{"formula": "TlLaP₂S₆", "sg": "P2₁/c", "xc": "r²SCAN+rVV10", "ratio of bulk modulus to shear modulus": 2.35, "longitudinal acoustic velocity [km/s]": 3.42, "v_t [km/s]": 1.78, "average sound velocity [km/s]": 1.99, "Debye temperature θ_D [K]": 205, "amorphous limit of the lattice thermal conductivity [W/(m·K)]": 0.47}
{"formula": "ordered NbTe₀.₅Se₁.₅", "sg": "P3m1", "xc": "r²SCAN+rVV10", "remark": "metallic, and in good metals electrons carry most of the heat", "ratio of bulk modulus to shear modulus": 1.69, "longitudinal acoustic velocity [km/s]": 3.40, "v_t [km/s]": 1.96, "average sound velocity [km/s]": 2.17, "Debye temperature θ_D [K]": 225, "amorphous limit of the lattice thermal conductivity [W/(m·K)]": 0.49}
{"formula": "thulium cobalt silicide Tm₂Co₃Si₅", "sg": "C2/c", "xc": "r2SCAN", "remark": "metallic, and in good metals electrons carry most of the heat", "ratio of bulk modulus to shear modulus": 1.63, "longitudinal acoustic velocity [km/s]": 6.06, "v_t [km/s]": 3.52, "average sound velocity [km/s]": 3.91, "Debye temperature θ_D [K]": 480, "amorphous limit of the lattice thermal conductivity [W/(m·K)]": 1.2}
{"formula": "Sc₂Pd₄In₃ intermetallic", "sg": "P3̄m1", "xc": "r2SCAN", "remark": "metallic, and in good metals electrons carry most of the heat", "ratio of bulk modulus to shear modulus": 4.21, "longitudinal acoustic velocity [km/s]": 4.18, "v_t [km/s]": 1.78, "average sound velocity [km/s]": 2.01, "Debye temperature θ_D [K]": 228, "amorphous limit of the lattice thermal conductivity [W/(m·K)]": 0.62}
{"formula": "TaRhPtCu intermetallic", "sg": "I4̄m2", "xc": "r2SCAN", "remark": "metallic, and in good metals electrons carry most of the heat", "ratio of bulk modulus to shear modulus": 2.53, "longitudinal acoustic velocity [km/s]": 5.00, "v_t [km/s]": 2.54, "average sound velocity [km/s]": 2.85, "Debye temperature θ_D [K]": 349, "amorphous limit of the lattice thermal conductivity [W/(m·K)]": 0.95}
{"formula": "Y₂CoPdAl₄ intermetallic", "sg": "Amm2", "xc": "r2SCAN", "remark": "metallic, and in good metals electrons carry most of the heat", "ratio of bulk modulus to shear modulus": 1.86, "longitudinal acoustic velocity [km/s]": 5.66, "v_t [km/s]": 3.17, "average sound velocity [km/s]": 3.53, "Debye temperature θ_D [K]": 397, "amorphous limit of the lattice thermal conductivity [W/(m·K)]": 0.96}
{"formula": "scheelite dysprosium vanadate", "xc": "r2SCAN", "ratio of bulk modulus to shear modulus": 2.43, "longitudinal acoustic velocity [km/s]": 6.18, "v_t [km/s]": 3.19, "average sound velocity [km/s]": 3.57, "Debye temperature θ_D [K]": 467, "amorphous limit of the lattice thermal conductivity [W/(m·K)]": 1.4}
{"formula": "Mg₇Rh₃ intermetallic", "sg": "C2/m", "xc": "r2SCAN", "remark": "metallic, and in good metals electrons carry most of the heat", "ratio of bulk modulus to shear modulus": 2.32, "longitudinal acoustic velocity [km/s]": 5.02, "v_t [km/s]": 2.63, "average sound velocity [km/s]": 2.94, "Debye temperature θ_D [K]": 340, "amorphous limit of the lattice thermal conductivity [W/(m·K)]": 0.86}
{"formula": "Sc₂Zn₁₅Ga₂ intermetallic", "sg": "R3̄m", "xc": "r2SCAN", "remark": "metallic, and in good metals electrons carry most of the heat", "ratio of bulk modulus to shear modulus": 1.60, "longitudinal acoustic velocity [km/s]": 4.98, "v_t [km/s]": 2.91, "average sound velocity [km/s]": 3.23, "Debye temperature θ_D [K]": 388, "amorphous limit of the lattice thermal conductivity [W/(m·K)]": 0.98}
{"formula": "ordered Hf₀.₅Zr₀.₅CuSn₂", "sg": "P4mm", "xc": "r2SCAN", "remark": "metallic, and in good metals electrons carry most of the heat", "ratio of bulk modulus to shear modulus": 2.27, "longitudinal acoustic velocity [km/s]": 4.24, "v_t [km/s]": 2.24, "average sound velocity [km/s]": 2.50, "Debye temperature θ_D [K]": 275, "amorphous limit of the lattice thermal conductivity [W/(m·K)]": 0.66}
{"formula": "cesium cadmium phosphate", "sg": "P2₁", "xc": "r2SCAN", "ratio of bulk modulus to shear modulus": 2.27, "longitudinal acoustic velocity [km/s]": 3.28, "v_t [km/s]": 1.73, "average sound velocity [km/s]": 1.93, "Debye temperature θ_D [K]": 221, "amorphous limit of the lattice thermal conductivity [W/(m·K)]": 0.55}
{"formula": "C10H18N2NiO8", "sg": "P21/c", "xc": "r²SCAN+rVV10", "ratio of bulk modulus to shear modulus": 1.99, "longitudinal acoustic velocity [km/s]": 4.55, "v_t [km/s]": 2.49, "average sound velocity [km/s]": 2.78, "Debye temperature θ_D [K]": 399, "amorphous limit of the lattice thermal conductivity [W/(m·K)]": 1.2}
{"formula": "titanium molybdenum phosphide TiMoP", "sg": "P6̄2m", "xc": "r2SCAN", "remark": "metallic, and in good metals electrons carry most of the heat", "ratio of bulk modulus to shear modulus": 1.85, "longitudinal acoustic velocity [km/s]": 7.46, "v_t [km/s]": 4.18, "average sound velocity [km/s]": 4.66, "Debye temperature θ_D [K]": 571, "amorphous limit of the lattice thermal conductivity [W/(m·K)]": 1.5}
{"formula": "Zr₃PdPt₂InAl₂", "sg": "Amm2", "xc": "r2SCAN", "remark": "metallic, and in good metals electrons carry most of the heat", "ratio of bulk modulus to shear modulus": 2.25, "longitudinal acoustic velocity [km/s]": 5.09, "v_t [km/s]": 2.69, "average sound velocity [km/s]": 3.00, "Debye temperature θ_D [K]": 339, "amorphous limit of the lattice thermal conductivity [W/(m·K)]": 0.84}
{"formula": "Al5C3N", "sg": "P63/mmc", "xc": "r2SCAN", "ratio of bulk modulus to shear modulus": 1.45, "longitudinal acoustic velocity [km/s]": 10.6, "v_t [km/s]": 6.36, "average sound velocity [km/s]": 7.03, "Debye temperature θ_D [K]": 939, "amorphous limit of the lattice thermal conductivity [W/(m·K)]": 2.6}
{"formula": "MgP4O11", "sg": "P21/c", "xc": "r2SCAN", "ratio of bulk modulus to shear modulus": 1.63, "longitudinal acoustic velocity [km/s]": 5.68, "v_t [km/s]": 3.30, "average sound velocity [km/s]": 3.66, "Debye temperature θ_D [K]": 463, "amorphous limit of the lattice thermal conductivity [W/(m·K)]": 1.2}